compound  symmetry  theory  result
ZnMnIn2O6  R3  r2SCAN+U  electron occupation of the 5p subshell per indium atom 0.7; normalized first moment of the occupied In 5p projected density of states about the VBM -3.29 eV; electron occupation of the 2p subshell per oxygen atom 5.0; normalized first moment of the occupied O 2p projected density of states about the VBM -2.38 eV
LuNa3Si2O7  P63/m  r²SCAN  electron occupation of the 2p subshell per oxygen atom 5.2; normalized first moment of the occupied O 2p projected density of states about the VBM -2.08 eV
C14H15ClN4O  P-1  r2SCAN+rVV10  electron occupation of the 2p subshell per carbon atom 2.7; normalized first moment of the occupied C 2p projected density of states about the VBM -4.87 eV; electron occupation of the 1s subshell per hydrogen atom 0.7; normalized first moment of the occupied H 1s projected density of states about the VBM -5.44 eV; electron occupation of the 2p subshell per oxygen atom 4.6; normalized first moment of the occupied O 2p projected density of states about the VBM -3.25 eV
Sn2AuAg2  P-1  r²SCAN  electron occupation of the 4d subshell per silver atom 9.8; band center ε_4d − E_F of occupied Ag states -5.15 eV; electron occupation of the 5d subshell per gold atom 9.7; band center ε_5d − E_F of occupied Au states -4.85 eV; electron occupation of the 5s subshell per tin atom 1.7; band center ε_5s − E_F of occupied Sn states -7.22 eV
Pt3RhBa2Sb4  P-4m2  r²SCAN  electron occupation of the 5p subshell per barium atom 6.0; band center ε_5p − E_F of occupied Ba states -13.55 eV; electron occupation of the 4d subshell per rhodium atom 8.6; band center ε_4d − E_F of occupied Rh states -2.09 eV; electron occupation of the 5d subshell per platinum atom 9.2; band center ε_5d − E_F of occupied Pt states -3.56 eV
Rh3TlNa4O8  R-3m  r²SCAN  electron occupation of the 2p subshell per oxygen atom 5.0; normalized first moment of the occupied O 2p projected density of states about the VBM -3.91 eV
ScK3Te3  C2/m  r2SCAN+rVV10  electron occupation of the 3p subshell per potassium atom 6.0; normalized first moment of the occupied K 3p projected density of states about the VBM -13.59 eV; electron occupation of the 3d subshell per scandium atom 1.7; electron occupation of the 5s subshell per tellurium atom 1.8; normalized first moment of the occupied Te 5s projected density of states about the VBM -9.48 eV; electron occupation of the 5p subshell per tellurium atom 5.0
CuNi15Ge4  P4/mmm  r²SCAN  electron occupation of the 3d subshell per nickel atom 8.9; band center ε_3d − E_F of occupied Ni states -2.03 eV; electron occupation of the 3d subshell per copper atom 9.7; band center ε_3d − E_F of occupied Cu states -2.93 eV; electron occupation of the 4s subshell per germanium atom 1.5; band center ε_4s − E_F of occupied Ge states -9.85 eV
EuSrCs2Sb2  P-4m2  r2SCAN+rVV10  electron occupation of the 5p subshell per cesium atom 6.0; normalized first moment of the occupied Cs 5p projected density of states about the VBM -10.44 eV; electron occupation of the 5d subshell per europium atom 1.4; electron occupation of the 4f subshell per europium atom 7.0; normalized first moment of the occupied Eu 4f projected density of states about the VBM -0.02 eV; electron occupation of the 5s subshell per antimony atom 1.7
Fe3YGe2  P63/mmc  r²SCAN  electron occupation of the 4d subshell per yttrium atom 2.2; band center ε_4d − E_F of occupied Y states -2.32 eV; electron occupation of the 3d subshell per iron atom 6.8; band center ε_3d − E_F of occupied Fe states -2.65 eV; electron occupation of the 4s subshell per germanium atom 1.4; band center ε_4s − E_F of occupied Ge states -9.40 eV
GaAgCuMg3Y3  P-6  r²SCAN  electron occupation of the 4d subshell per yttrium atom 2.2; band center ε_4d − E_F of occupied Y states -1.52 eV; electron occupation of the 3d subshell per copper atom 9.8; band center ε_3d − E_F of occupied Cu states -3.07 eV; electron occupation of the 4d subshell per silver atom 9.8; band center ε_4d − E_F of occupied Ag states -5.25 eV
SnZnIrCa  C2/m  r²SCAN  electron occupation of the 5p subshell per tin atom 3.0; band center ε_5p − E_F of occupied Sn states -3.24 eV
MnInPuCl6  P-31c  r2SCAN+U  electron occupation of the 5f subshell per plutonium atom 5.2; normalized first moment of the occupied Pu 5f projected density of states about the VBM -0.55 eV; electron occupation of the 3p subshell per chlorine atom 5.5; normalized first moment of the occupied Cl 3p projected density of states about the VBM -2.84 eV
YIn3Te4  R-3m  r2SCAN+rVV10  electron occupation of the 4d subshell per yttrium atom 1.9; electron occupation of the 5s subshell per indium atom 1.6; band center ε_5s − E_F of occupied In states -4.27 eV; electron occupation of the 5p subshell per indium atom 1.4; electron occupation of the 5s subshell per tellurium atom 1.7; band center ε_5s − E_F of occupied Te states -11.43 eV
C8H20N6S2  Cc  r2SCAN+rVV10  electron occupation of the 3p subshell per sulfur atom 4.5; normalized first moment of the occupied S 3p projected density of states about the VBM -1.64 eV
InCo3Ti2  P-3m1  r²SCAN  electron occupation of the 3d subshell per titanium atom 2.9; band center ε_3d − E_F of occupied Ti states -2.13 eV; electron occupation of the 3d subshell per cobalt atom 7.9; band center ε_3d − E_F of occupied Co states -2.04 eV; electron occupation of the 5s subshell per indium atom 1.2; band center ε_5s − E_F of occupied In states -6.76 eV